Task: estimate the optPBE-vdW result for TaVGe (space group P-62m).
Answer: density of electronic states g(E) within roughly 0.4 eV on either side of the Fermi level 0.724 states/eV per atom, near-EF spin polarization -13.56 % and largest single-site spin moment (m_max) 1.030 μB

Q: What does PBEsol give for a neutral Mo-on-V antisite in TaVMoC2 (space group R3m) (35-atom cell)?
A: The density of electronic states g(E) within roughly 0.4 eV on either side of the Fermi level is 0.586 states/eV per atom.

Task: estimate the r2SCAN+SOC result for Sb substituting for Ta in TaPd2 (space group Immm) (1 in 9).
Answer: density of electronic states g(E) within roughly 0.4 eV on either side of the Fermi level 0.555 states/eV per atom

Q: What does r2SCAN+SOC give for the Co_Pd defect in PdTi6Sb (space group Pm-3) (substitution level 1/4) (remark: doubtful: the average over energy may be far from the value at the Fermi level itself, and can even change the other way)?
A: The density of electronic states g(E) within roughly 0.4 eV on either side of the Fermi level is 1.083 states/eV per atom.

Q: What does PBEsol give for the W_Zr defect (site 2 of 2) in Zr3Hf4N8 (space group C2/m) (substitution level 1/6)?
A: The density of electronic states g(E) within roughly 0.4 eV on either side of the Fermi level is 0.239 states/eV per atom.

Q: What does LDA give for L12 Pd3Fe?
A: The density of electronic states g(E) within roughly 0.4 eV on either side of the Fermi level is 1.081 states/eV per atom, the near-EF spin polarization is -51.52 %, the largest single-site spin moment (m_max) is 3.223 μB, the magnetocrystalline anisotropy K per atom (K > 0 for an easy axis) is 0.000 meV/atom, the magnetocrystalline anisotropy energy density (positive for an easy axis) is 0.000 MJ/m³ and the orbital moment m_orb of the most strongly magnetic element is 0.078 μB.
When it is measured, the ordered moment is 3 μB (Cu3Au (L1_2) type, ordered, for Fe, extrapolated to 0 K, neutron diffraction and magnetization).

Task: estimate the r2SCAN result for the Ge_C defect in Hf6C (space group P-31m) (substitution level 1/4).
Answer: density of electronic states g(E) within roughly 0.4 eV on either side of the Fermi level 0.746 states/eV per atom

Task: estimate the r2SCAN result for the neutral Va_Au defect in Au2Ta3 (space group I4/mmm) (supercell of 25 atoms).
Answer: density of electronic states g(E) within roughly 0.4 eV on either side of the Fermi level 0.580 states/eV per atom

Task: estimate the PBEsol result for the neutral Va_Zn defect (site 5 of 5) in Zn7PtSr2 (space group P-4m2) (supercell of 30 atoms).
Answer: density of electronic states g(E) within roughly 0.4 eV on either side of the Fermi level 0.442 states/eV per atom

Task: estimate the r2SCAN result for the Mg_Ni defect in CaNiN (calcium nickel nitride) (space group P4_2/mmc) (substitution level 1/8).
Answer: density of electronic states g(E) within roughly 0.4 eV on either side of the Fermi level 0.372 states/eV per atom, near-EF spin polarization -21.16 % and largest single-site spin moment (m_max) 0.675 μB

Q: What does HSE03 give for AlY2Mg (space group P4/mmm)?
A: The density of electronic states g(E) within roughly 0.4 eV on either side of the Fermi level is 0.601 states/eV per atom.

Task: estimate the v2-sregTM result for GaTi2C (space group R-3m).
Answer: density of electronic states g(E) within roughly 0.4 eV on either side of the Fermi level 0.387 states/eV per atom

Q: What does PBEsol give for the Mn_Sc defect (6-fold site) in Cu4Sc3Ge4 (space group C2/m) (substitution level 1/9)?
A: The density of electronic states g(E) within roughly 0.4 eV on either side of the Fermi level is 0.288 states/eV per atom, the near-EF spin polarization is 4.16 %, the total magnetization of the cell is 3.542 μB and the largest single-site spin moment (m_max) is 3.674 μB.

Task: estimate the HSE06 result for Ga8Mo15TaC8 (space group P3m1).
Answer: density of electronic states g(E) within roughly 0.4 eV on either side of the Fermi level 0.442 states/eV per atom

Q: What does LDA give for CaNi2Zn3 (space group P6/mmm) (remark: doubtful)?
A: The density of electronic states g(E) within roughly 0.4 eV on either side of the Fermi level is 0.462 states/eV per atom.

Q: What does PBEsol give for a neutral P vacancy in SrMoNiP2 (space group I-4m2) (25-atom cell)?
A: The density of electronic states g(E) within roughly 0.4 eV on either side of the Fermi level is 0.617 states/eV per atom.

Task: estimate the r2SCAN+rVV10 result for Fe substituting for Co (site 4 of 4) in Co7Cu (space group R-3m) (14.3% Fe).
Answer: density of electronic states g(E) within roughly 0.4 eV on either side of the Fermi level 0.730 states/eV per atom, near-EF spin polarization -64.22 %, total magnetization of the cell 13.66 μB and largest single-site spin moment (m_max) 2.841 μB

Task: estimate the HISS result for W5Ta6Ti (space group Immm).
Answer: density of electronic states g(E) within roughly 0.4 eV on either side of the Fermi level 0.655 states/eV per atom

Q: What does r2SCAN give for Ir2Ni5Ga (space group Fmmm)?
A: The density of electronic states g(E) within roughly 0.4 eV on either side of the Fermi level is 1.274 states/eV per atom.

Task: estimate the HSEsol result for Sn2BaGe (space group I-42m).
Answer: density of electronic states g(E) within roughly 0.4 eV on either side of the Fermi level 0.390 states/eV per atom

Task: estimate the PBEsol result for NiCo4Si5 (space group P4/m).
Answer: density of electronic states g(E) within roughly 0.4 eV on either side of the Fermi level 0.570 states/eV per atom, near-EF spin polarization -3.30 % and largest single-site spin moment (m_max) 0.133 μB

Task: estimate the HSEsol result for the neutral Ge_i defect in ordered Sn0.125Ge0.8125Si0.0625 (space group Cm) (supercell of 32 atoms).
Answer: density of electronic states g(E) within roughly 0.4 eV on either side of the Fermi level 0.083 states/eV per atom

Q: What does LDA give for Pb substituting for In in Ti5In3 (space group P63/mcm) (1 in 12)?
A: The density of electronic states g(E) within roughly 0.4 eV on either side of the Fermi level is 1.181 states/eV per atom.

Q: What does rev-vdW-DF2 give for the Ni_Cu defect in Al3CuPt4Sr2 (space group P-4m2) (substitution level 1/4)?
A: The density of electronic states g(E) within roughly 0.4 eV on either side of the Fermi level is 0.495 states/eV per atom.